DFT results

[transition-state theory on rev-vdW-DF2//r2SCAN+rVV10] amorphous SiO2 with 4.1 OH per nm², reaction O-H* + MoOCl4 → O-MoOCl3* + HCl at a full inhibitor layer of acetic acid (bound by AcOH + OH* → C2H3O2* + H2O; 3.4 per nm²), 1.45 nm² cell, gas at 10 Pa (remark: not checked against measurements; an unconfirmed saddle; one patch of a glass that a learned potential made; the separated products may be too high; the slab has a lower form; with estimated vibrations): log10 of the net rate per site in s⁻¹, ignoring competing reactions (250 °C) = -16.1, log10 of the net rate per site in s⁻¹, ignoring competing reactions (400 °C) = -12.8, log10 of the net rate per site in s⁻¹, ignoring competing reactions (550 °C) = -10.6